zinc blende GaAs (F-43m, cubic), C substitutional on As complexed with a vacancy on the As sublattice, charge +1, spin 1/2, about Cs symmetry, nucleus: As with 4 Ga at 2.44 to 2.47 Å, 2.44 Å from the atom with the most spin; DD-PBE0 on HSE06 geometries (remark: this charge is never the stable one); ⁷⁵As nuclear quadrupole coupling constant: 28.6 MHz; integrated spin magnetization in the atom's Voronoi volume: 0.042 electrons
diamond-cubic Ge, substitutional As complexed with a vacancy, at the measured lattice, charge -2, spin 1/2, about Cs symmetry, nucleus: As with 3 Ge at 2.47 to 2.48 Å, part of the defect, 3.52 Å from the atom with the most spin; DD-PBE0 on HSE06 geometries (remark: probably depends on the cell's size; sensitive to the k-mesh); ⁷⁵As nuclear quadrupole coupling constant: -79.9 MHz; integrated spin magnetization in the atom's Voronoi volume: 0.006 electrons
rutile GeO2, As substitutional on Ge complexed with a Si substitutional on Ge, charge 0, spin 1/2, about C2v symmetry, nucleus: As with 6 O at 1.94 to 1.95 Å, part of the defect and with the most spin; HSE06 (remark: this charge is never the stable one); ⁷⁵As nuclear quadrupole coupling constant: -25.5 MHz; electric field gradient asymmetry parameter: 0.63; integrated spin magnetization in the atom's Voronoi volume: 0.285 electrons; spin-up minus spin-down s occupation in the atom's PAW sphere: 0.321 electrons; p-projected spin magnetization within the atom's PAW sphere: -0.012 electrons; d contribution to the site's PAW-sphere spin magnetisation: -0.002 electrons